DFT results

Within transition-state theory on HSE06-D3(BJ)//r2SCAN+rVV10, the reaction O-H* + RuO4 → O-RuO3(OH)* at a full inhibitor layer of 1,2,4-triazole (bound by triazole + OH* → C2H2N3* + H2O; 3.4 per nm²), less one molecule per cell, on a-SiO$_2$ (4.1 OH/nm²) (in-plane cell area 1.45 nm², pressure of the gas 10 Pa) (remark: not checked against measurements; one patch of a glass that a learned potential made; the slab has a lower form; with estimated vibrations) is found to have a log10 of the rate constant of the reaction from the adsorbed state in s⁻¹ (250 °C) of -2.2.

Within DD-RSH-CAM, B incorporated on the Al sublattice in normal spinel magnesium aluminate (remark: the carriers may be the host's own; a charge may not be stable; the host's gap may be too wide) is found to have a transition level above valence band (+4/+3) of 0.74 eV and a transition level below conduction band (+4/+3) of 8.50 eV.